{"compound": "freestanding HfO2 membrane with (010) faces and 6 cation layers, derived from the monoclinic P21/c polymorph", "system": "HF coverage of 2 per 26 Å² on each side", "method": "HSE06 on r2SCAN+rVV10 geometries", "remark": "not checked against measurements; sensitive to the arrangement of H; the k-mesh can miss a band edge", "average ionization potential of the two surfaces [eV]": 8.43, "average electron affinity (EA) of the top and bottom surfaces [eV]": 2.58, "theoretical electronic band gap (counting any surface states) [eV]": 5.85}
{"compound": "a free-standing (001) film of 7 cation layers cut from tetragonal (P42/nmc) Hf0.5Zr0.5O2", "system": "indexed on a 3.6 × 3.6 × 5.2 Å cell, Hf and Zr in alternate planes, bare", "method": "one-shot HSE06 on r2SCAN+rVV10 orbitals and geometries", "remark": "this method missed its lab check; the k-mesh can miss a band edge", "ionization energy from the bulk VBM averaged over both surfaces [eV]": 8.96}
{"compound": "freestanding ZrO2 membrane with (-111) faces and 5 cation layers, derived from the monoclinic P21/c polymorph", "system": "2 N substituted for 3 O, 1× per 44 Å² surface cell on each side", "method": "one-shot HSE06 on r2SCAN+rVV10 orbitals and geometries", "remark": "not checked against measurements; the k-mesh can miss a band edge", "average ionization potential of the two surfaces [eV]": 6.47, "average electron affinity (EA) of the top and bottom surfaces [eV]": 1.67, "theoretical electronic band gap (counting any surface states) [eV]": 4.81}